DFT results

Task: estimate the PBEsol result for In2 Li1 Pd1 (space group #225).
Answer: E_form -0.49 eV per atom

Q: What does r2SCAN give for La1 S1 Sb1 Sr1 (space group #160)?
A: The E_form is -1.90 eV per atom.

Q: What does r2SCAN give for ordered AlP0.75Sb0.25 (space group #121)?
A: The E_form is -0.58 eV per atom.

Task: estimate the PBEsol result for Au2 Nb1 Zn3 (space group #123).
Answer: E_form -0.17 eV per atom

Q: What does PBEsol give for calcium pyrotantalate (space group #12)?
A: The E_form is -3.07 eV per atom.

Task: estimate the r2SCAN+rVV10 result for Ga2 In2 S1 Te3 (space group #6) (remark: doubtful: it includes the strain energy of another functional's geometry).
Answer: E_form -0.46 eV per atom

Task: estimate the r2SCAN+D3(BJ) result for CdHgZn2Te4 (space group I-4).
Answer: E_form -0.44 eV per atom

Task: estimate the PBEsol result for Mn1 Pd5 (space group #65).
Answer: E_form -0.13 eV per atom